Computed values

r²SCAN+rVV10 predicts that the 119Sn Mössbauer parameters of monoclinic Se4 Sn1 Te1 (C2/m) has an isomer shift against CaSnO3 or SnO2 (Sn) of 1.42 mm/s, a quadrupole splitting (Sn) of -0.04 mm/s, a field gradient Vzz (Sn) of 0.40 ×10²¹ V/m² and a field gradient's asymmetry (Sn) of 0.74.
HSE06 predicts that rhombohedral Am1 C2 F1 O6 Ra1 (R-3m) has a calculated least direct gap of 3.39 eV.
r2SCAN gives tetragonal Ag2 La1 Si1 Sn1 (I4mm) a states at the Fermi level per eV per atom of its element (La 5d) of 0.42, a states at the Fermi level per eV per atom of its element (La 4f) of 0.076, a states at the Fermi level per eV per atom of its element (Ag 4d) of 0.045, a states at the Fermi level per eV per atom of its element (Sn 5s) of 0.017, a states at the Fermi level per eV per atom of its element (Sn 5p) of 0.28 and a states at the Fermi level per eV per atom of its element (Si 3p) of 0.21.
r2SCAN predicts that orthorhombic Au1 Nb2 (Fmmm) has a volume of 17.6 Å³ per atom.